fluorinated bixbyite Y$_2$O$_3$(111), F areal density 3.1 × 10¹⁴ cm⁻², ligand transfer F* + BCl3 → Cl* + BFCl2, which hands Cl to a top Y atom (originally bonded to 3 O and 3 F), lateral cell area of 1.94 nm² by r²SCAN+rVV10 → QTAIM charge of the reacting Y atom in the transition state 2.20 e, QTAIM charge of the reacting F atom in the transition state -0.89 e, QTAIM charge of the reacting B atom in the transition state 2.19 e, QTAIM charge of the reacting Cl atom in the transition state -0.72 e